Computed values

Li2GeF6 in P-31m, on the lattice of Li2SnF6 by r2SCAN => avg. NN distance rNN 1.886 Å, ⟨d⟩ from the Ge site to its 6 NNs 1.821 Å
Be2SSe in P-4m2, at 3 GPa by r2SCAN => lowest Γ-point phonon frequency excluding acoustic modes (imaginary reported as negative) 191.6 1/cm
lithium calcium arsenide LiCaAs in #129 by mBEEF => formation enthalpy -0.79 eV/atom
Na8Se3O in #221 by PET-OMAD-S (machine-learned potential) => average volume per atom 22.8 A^3/atom
Zn2FeH6 in Fm-3m by PBEsol => average volume per atom 6.5 A^3/atom
InGa2P2As in #119, under 1 GPa pressure by r2SCAN => volumetric strain -1.251 %
CsLiHgF6 in P3m1 by r2SCAN => formation enthalpy -1.87 eV/atom
Zr4InC2S in #187 by HSE06 => calculated bandgap energy 0.00 eV